Simulation summary

With r²SCAN, we obtain for ZrAsS [Immm] a lattice parameter a of 3.644 Å, a cell length b of 5.109 Å, a lattice parameter c of 12.48 Å, a crystallographic density D_x of 5.665 g/cm3, an average nearest-neighbor distance ⟨d_NN⟩ of 2.542 Å and a minimum distance between any two atoms of 2.422 Å. With PBEsol, we obtain for the (100) surface of BiTeS2O [P4/nmm] (11.8 Å film) an E_surf of 0.5 J m⁻². With DD-r2SCANH, we obtain for the Ca_Ti defect in pseudobrookite MgTi2O5 (1 out of 12) (remark: doubtful) a theoretical largest gap near E_F of 2.761 eV. When undoped MgTi2O5 (pseudobrookite, Cmcm) is measured, the band gap is 3.4 eV. With BEEF-vdW, we obtain for the Bi_Te defect in tetragonal Ga4SnSb2Te [I-42m] (1 out of 4) a ΔE_sub of 0.9 eV. Calculations on the V_K (q = 0) defect in trigonal KPbIrH6 (potassium lead iridium hydride) [P3m1] (72-atom cell, μ_i = μ_i(pure element)) with r²SCAN yield an energy of formation of 3.1 eV. With BEEF-vdW, we obtain for Ni substituting for Ru (site 4 of 6) in MoRu5 [P-6m2] (10% Ni) an electronic density of states near the Fermi level (within about 0.4 eV) of 1.034 states/eV per atom. With PBEsol, we obtain for Na substituting for Ca in CaGe2O5 [Pbam] (1 in 4) a total spin moment per cell of 1 Bohr magnetons and a maximum spin magnetic moment on a single atom of 0.150 Bohr magnetons. With PBEsol, we obtain for the (0 0 1) surface plane of orthorhombic MnAu5Cu6 intermetallic [Immm] (film thickness 11.8 Å) a magnetic moment of 0.3 Bohr magnetons per atom. Calculations on the Mn_Ti defect (site 3 of 4) in trigonal WTi2C2Si [P3m1] (1 out of 16) with r²SCAN yield a DOS spin polarization near E_F of 1.39 %, a total spin moment per cell of 2.46 Bohr magnetons and a maximum spin magnetic moment on a single atom of 2.421 Bohr magnetons. With r²SCAN, we obtain for the H_i (q = 0) defect in monoclinic RbKI2O6 [Pm] (30-atom cell, μ_i = μ_i(pure element)) an energy of formation of 2.4 eV. With r²SCAN, we obtain for the W_Mo defect in cubic NbMoCr4 intermetallic [F-43m] (1 out of 4) a ΔE_sub of -0.1 eV. With MVS, we obtain for the (0 0 1) surface plane of orthorhombic PdNi2P (palladium nickel phosphide) [Cmcm] (film thickness 9.7 Å) a vacuum work function of 4.3 eV. Calculations on the v_Si (q = 0) defect in orthorhombic Ti2VSi2Ge [Cmmm] (supercell of 36 atoms) with r²SCAN yield an average nearest-neighbor outward relaxation at the defect site of -0.032 Å and a maximum atomic displacement in the host lattice of 0.128 Å. With HSE06, we obtain for the F_N defect (site 1 of 3) in tetragonal Hf6VCN6 [I4/mmm] (16.7% F substitution) an electronic density of states near the Fermi level (within about 0.4 eV) of 0.269 states/eV per atom. With r²SCAN, we obtain for tetragonal Ba3SrAu8Al4Sn4 [I4mm] a theoretical bandgap of 0.0 eV. With LDA, we obtain for tetragonal Sr5Bi2O2 (strontium bismuth oxide) [P4/mmm] a C33 of 98.20 GPa, a C44 of 27.89 GPa, a ν_H of 0.283, an aggregate compressional wave velocity V_P of 3.899 km/s, a polycrystalline transverse sound velocity of 2.146 km/s and an elastic-constant Debye temperature T_D of 237.3 K.